Calculated properties

| Compound | Symmetry | System | Functional | Remark | Heat of formation [eV atom⁻¹] | experiment |
|---|---|---|---|---|---|---|
| Ti2HgO2 | P4mm | - | MACE-MPA-0 (machine-learned potential) | - | -1.78 | - |
| wurtzite GeC | P63mc | - | r2SCAN+rVV10 | doubtful: it includes the strain energy of another functional's geometry | 0.33 | - |
| RbLaTiNbO6 | F-43m | - | PBEsol | - | -2.93 | - |
| Mn3SnSeO8 | Fdd2 | - | PBE+U | - | -1.54 | - |
| Fe3Pt2Ni3 | P4mm | - | PET-OMat-S (machine-learned potential) | - | -0.14 | - |
| AgGaSSe | C2 | C2 order | PET-OMAD-S (machine-learned potential) | - | -0.46 | - |
| GaAlNAs | R3m | - | PBE | - | -0.23 | - |
| WSiC2 | P-4m2 | - | MACE-MPA-0 (machine-learned potential) | - | 0.23 | - |
| ScGeSbTe4 | Cmme | - | SevenNet-0 (machine-learned potential) | - | -0.42 | - |
| ordered Ge0.25Si0.75O2 | C2 | - | LDA | doubtful: it includes the strain energy of another functional's geometry | -2.72 | - |
| BaSrCd4Sb4 | P2/m | - | r2SCAN | - | -0.67 | - |
| wurtzite CdTe | P63mc | - | PET-OMat-S (machine-learned potential) | - | -0.46 | CdTe (zincblende, F-43m): formation enthalpy = -100.8 kJ/mol, or -0.5224 eV/atom (300 K) |
| Ti3Hf2Nb3Si8 | Pmm2 | - | r2SCAN | doubtful: it includes the strain energy of another functional's geometry | -0.42 | - |
| ZnP4 | P41212 | - | PBEsol | - | -0.11 | - |
| ordered Cd0.8Hg0.2Se | P63mc | - | PBEsol | - | -0.48 | - |
| Ge2GaSbTe5 | Cm | - | rev-vdW-DF2 | doubtful: this method may have relaxed the cell to another structure than the given one | -0.08 | - |
| Mg6CuS7 | R-3m | - | PBE | - | -1.19 | - |
| NiAs-type CuSn | - | - | MS2 | doubtful: it includes the strain energy of another functional's geometry | -0.09 | - |
| YSc5N6 | Pmmm | - | PBEsol | - | -2.03 | - |
| NbWO4 | P-6m2 | - | PBE+D3(BJ) | - | -2.04 | - |
| GdFe2CoGe2 | P6/mmm | - | PBE+U | - | -0.25 | - |
| NbWGeSi3 | Amm2 | - | PW91 | - | -0.27 | - |
| SiWO4 | Cmmm | - | PBEsol | - | -2.33 | - |
| Pb4SSe2Te | Pmm2 | - | WC | - | -0.53 | - |